Computed values

r2SCAN run on Hf₄MoIr₃ (Im3̄m, cubic) finished: volumetric mass density = 16.59 g/cm3, energy above the lowest-energy combination of other phases = 13 meV atom⁻¹, atomisation energy per atom = 7.46 eV atom⁻¹, D(E_F) = 0.47 per eV per atom